Simulation summary

We ran r²SCAN+rVV10 on Rb2MgCl4 (I4/mmm) and found that its ρ is 2.84 g/cm3, its energy above the convex hull of competing phases is -3 meV per atom and its cohesive energy is 3.56 eV per atom.

We ran r2SCAN on IrO2 (P-3m1) (spin-restricted) and found that its ρ is 10.26 g/cm3, its cohesive energy is 4.91 eV per atom and its DOS at the Fermi level is 0.954 per eV per atom. Experiment gives IrO2 (P42/mnm) a density of 11.7 g/cm³. Experiment gives IrO2 (tetragonal, P42/mnm) a cohesive energy of 4.6736 eV per atom (0 K).